Computed values

PtSe$_{2}$, S-for-Se substitution in a sheet, 1-in-24 replacement by GFN1-xTB (tight binding) -> calculated max. energy gap near E$_{F}$ 1.036 eV, calculated energy of the lowest unoccupied state relative to the highest occupied state 1.036 eV
2H-MoSe2 in P63/mmc by r2SCAN+rVV10 -> calculated max. energy gap near E$_{F}$ 0.942 eV, calculated energy of the lowest unoccupied state relative to the highest occupied state 0.942 eV; vs observed: band gap 1.1 eV (2H, bulk, indirect)